- KZn₂ReN₄ (No. 143): DFT-r2SCAN total magnetic moment per atom 0.00 μB/atom
- WOBr3 (P21/c): DFT-r2SCAN total magnetic moment per atom 0.00 μB/atom
- ScWTcOs (No. 216): DFT-r2SCAN total magnetic moment per atom 0.00 μB/atom
- K2MgSnI6 (R3): r2SCAN+rVV10 total magnetic moment per atom 0.00 μB/atom